{"compound": "SiHCl(ads) → SiH(ads) + Cl(ads) on the Rh(211) surface", "method": "harmonic transition-state theory on optB88-vdW//rev-vdW-DF2", "remark": "the same calculation in rev-vdW-DF2 missed its lab check on barriers; no saddle, as the path falls straight to the products", "log10(kf/s⁻¹) at 200 °C": 13.0, "log10(kf/s⁻¹) at 300 °C": 13.1, "log10(kf/s⁻¹) at 400 °C": 13.1, "log10(k_rev/s⁻¹) at 300 °C, per site at unit coverages": 1.8}
{"compound": "BBr2(ads) → BBr(ads) + Br(ads) on the Mo(321) surface", "method": "harmonic transition-state theory on RPBE//rev-vdW-DF2", "log10(kf/s⁻¹) at 200 °C": 12.3, "log10(kf/s⁻¹) at 300 °C": 12.3, "log10(kf/s⁻¹) at 400 °C": 12.4, "log10(k_rev/s⁻¹) at 300 °C, per site at unit coverages": -5.0}